unsupported 6-cation-layer Hf₀.₅Zr₀.₅O₂ (001) slab cleaved from the antipolar Pbca phase, indexed on a 10.0 × 5.2 × 5.1 Å cell, Hf and Zr in alternate planes, bare, doped with 1 Ge for Hf per 53 Å² cell, dopants in the second cation layer
functional: one-shot HSE06 on r²SCAN+rVV10 orbitals and geometries
remark: the same calculation in r2SCAN+rVV10 missed its lab check
Ge segregation energy from the middle of the slab, negative values favourable: -0.875 eV per Ge